Within r2SCAN, Si3Ge4 [R-3m] is found to have an average volume per atom of 21.5 Å3/atom.

Within OFR2, Nb3W3AlSn [R3] is found to have a DOS within ~0.2 eV of E_F of 0.534 states/eV per atom.

PdFe₂Nb₂Ti [I4mm, No. 107] was studied in r2SCAN, where its theoretical density equals 8.707 g/cm^3, its average nearest-neighbor distance ⟨d_NN⟩ equals 2.607 Å, its lattice parameter along the a axis equals 4.076 Å, its cell parameter along the c axis equals 20.74 Å, its average distance d_avg from Ti to the 8 nearest atoms equals 2.620 Å and its average distance d_avg from Nb to the 8 nearest atoms equals 2.703 Å.

Within r2SCAN, hafnium lead carbide [P6₃/mmc, No. 194] (+1.5% biaxial strain parallel to (0001), zero out-of-plane strain) is found to have a lowest zone-center optical phonon frequency (negative if imaginary) of 43.14 1/cm.

Within optB86b-vdW, Zn₅Al₃P₄ [Cm, No. 8] (remark: doubtful: it includes the strain energy of another functional's geometry) is found to have a formation energy referenced to the P3̄m1 phases of Al₂P and Zn₂P of 7.777 meV per atom.

CuGeAsTe [R3m, No. 160] was studied in SevenNet-0 (machine-learned potential), where its lowest zone-center optical phonon frequency (negative if imaginary) equals 29.76 1/cm.

Li₂KAs [Pmmn, No. 59] was studied in Hartree-Fock, where its maximum zone-centre phonon frequency ω_max of the modelled cell equals 448.3 1/cm.

Within rVV10, Zn2Al2S2Se3 [P-3m1] (remark: without LO-TO splitting) is found to have a maximum zone-center phonon frequency (no LO-TO splitting) of 535 1/cm.

GaBNP [Pmc2₁, No. 26] (keeping the AlBNP lattice) was studied in r2SCAN, where its calculated smallest direct gap equals 0.571 eV.

Ti3Rh2Pt [P4/mmm] was studied in PBEsol, where its E_form equals -0.80 eV per atom.

Within SevenNet-0 (machine-learned potential), Sb2O2Se [I4/mmm] is found to have a lowest zone-center optical phonon frequency (negative if imaginary) of -60.95 1/cm.

Within HSE06, ordered Mg₀.₅Cd₀.₅Se [Cm, No. 8] is found to have an average volume per atom of 27.6 Å3/atom.

MgSbO₂F [P2₁/m, No. 11] (+2% strain applied along the [001] axis) was studied in LDA, where its average volume per atom equals 12.7 Å3/atom.

Within PET-OMat-S (machine-learned potential), ordered Zr₀.₅Ti₀.₅NiGe₂ [P4mm, No. 99] (10 GPa) is found to have a lowest zone-center optical phonon frequency (negative if imaginary) of 106.5 1/cm.

Within HSE06+BSE, AcCsTeSe [R3m, No. 160] is found to have a binding energy of the lowest zero-momentum exciton of 0.447 eV and a photon energy of the first optically allowed exciton resonance of 2.595 eV.

Within PBEsol, V₂CdCaO₇ [C2, No. 5] is found to have an isotropic aggregate V_S of 2.703 km/s and an elastic Debye temperature θ_D of 372.4 K.